Within GGA-PBEsol, cubic Fe3V (Pm-3m, No. 221) (remark: doubtful) is found to have a bulk modulus of 245 GPa. Within TASK, orthorhombic AgKO2 (Pmmm, No. 47) (-3% biaxial strain in the (001) plane, other dimensions held) is found to have a hole mass (harmonic mean over directions) of 1.775 m_e. orthorhombic Sn4S3Te (Amm2, No. 38) (+1.6% biaxial strain in the (100) plane, other dimensions held) was studied in SevenNet-0 (machine-learned potential), where its energy relative to the unstrained cell equals 3.000 meV/atom and its mean in-plane stress, positive in tension equals 1.019 GPa. tetragonal Al4Ga3PdCa2 (P-4m2, No. 115) was studied in WC, where its volume equals 19.5 Å³/atom. Within DD-PBE0, monoclinic LuYC3N6 (Cm, No. 8) (on the lattice of YScC3N6) is found to have a calculated band gap of 4.01 eV. trigonal Mg2BaP2O8 (P-3, No. 147) (-3% biaxial strain in the (0001) plane) was studied in HSE, where its volume equals 14.9 Å³/atom. tetragonal HfCo2Si2 (I4/mmm, No. 139) (+3% uniaxial strain along [110]) was studied in HSE, where its calculated band gap equals 0.00 eV. orthorhombic Ru2SrGeAs (Fmm2, No. 42) (Fmm2 order) was studied in PET-OMAD-S (machine-learned potential), where its shear modulus (Hill average) equals 60.77 GPa, its Young's modulus (Hill average) equals 150.1 GPa, its highest zone-centre vibration of the computed cell equals 281.5 cm⁻¹, its energy relative to the I4mm order equals 0.824 meV/atom, its Poisson's ratio (Hill average) equals 0.235 and its longitudinal speed of sound in a polycrystal equals 4.754 km/s. Within SevenNet-0 (machine-learned potential), trigonal Sn2Pb3MgS6 (P3m1, No. 156) (-0.5% biaxial strain in the (0001) plane) is found to have an energy relative to the unstrained cell of 0.241 meV/atom and a mean in-plane stress, positive in tension of -0.303 GPa. rutile VO2 (P42/mnm) (-1.2% uniaxial strain along [110]) was studied in vdW-DF-cx, where its magnetic moment equals 0.33 μB/atom. monoclinic Mo2Zr3HfSi4 (Cm, No. 8) was studied in GGA-PBEsol, where its formation energy equals -0.86 eV/atom. Within PET-MAD-S 1.6 (machine-learned potential), tetragonal Ga3AgCa (I-4m2, No. 119) is found to have an elastic constant C44 of 36.53 GPa, a Poisson's ratio (Hill average) of 0.280, a longitudinal speed of sound in a polycrystal of 4.229 km/s, a transverse speed of sound in a polycrystal of 2.339 km/s and an elastic Debye temperature of 286.8 K. Within PET-MAD-S 1.6 (machine-learned potential), monoclinic Bi2Ba2O7 (C2/m, No. 12) (-3.6% biaxial strain in the (010) plane) is found to have a volume of 21.1 Å³/atom. Within HSE03, rhombohedral Al3In5N4Sb4 (R3m, No. 160) is found to have a calculated band gap of 0.00 eV. rhombohedral LaSiO (R-3m, No. 166) was studied in HSE (remark: doubtful: it includes the strain energy of another functional's geometry), where its formation energy equals -2.24 eV/atom. Within r²SCAN, orthorhombic Zn6Mg2Cs2As3P3 (Fmm2, No. 42) (Fmm2 order with 57% unlike pairs) is found to have a formation energy of -0.52 eV/atom. Within BLYP, rhombohedral MoTi3C3N (R3m, No. 160) (remark: doubtful: it includes the strain energy of another functional's geometry) is found to have a formation energy of -1.01 eV/atom. Within r2SCAN+D3(BJ)-ATM, trigonal Zr2WNbS8 (P3m1, No. 156) is found to have a density of states within about 0.4 eV of the Fermi level of 0.326 states/eV per atom. Cs3Li3As2 (R-3m) was studied in DD-r2SCANH, where its calculated smallest direct gap equals 2.605 eV. rhombohedral ScTi2N (R3m, No. 160) (on the lattice of Ti2InN) was studied in GGA-PBEsol, where its density of states within about 0.2 eV of the Fermi level equals 0.842 states/eV per atom and its mean Fermi velocity equals 1.989 10⁵ m/s. monoclinic C6Cl2N2S4 (P2_1/c, No. 14) (+1.2% biaxial strain in the (001) plane) was studied in r2SCAN+D3(BJ), where its calculated band gap equals 0.91 eV. Within GGA-PBEsol, monoclinic Hf4Cd3MgN8 (C2, No. 5) is found to have a formation energy of -0.99 eV/atom. Within optPBE-vdW, tetragonal SnAl2ZnN4 (I-42m, No. 121) is found to have a lowest optical phonon at the zone centre (negative if imaginary) of 163.4 cm⁻¹. CoNiAs (P4/nmm) was studied in LAK (remark: doubtful: it includes the strain energy of another functional's geometry), where its formation energy equals -0.01 eV/atom.